Computed values

CdHg3Mg2O6 (P1) was studied in HSE (remark: doubtful: it includes the strain energy of another functional's geometry), where its Hg2MgO3–Cd2MgO3 mixing energy (Cmc21 endmembers as reference) equals -1.230 meV/atom.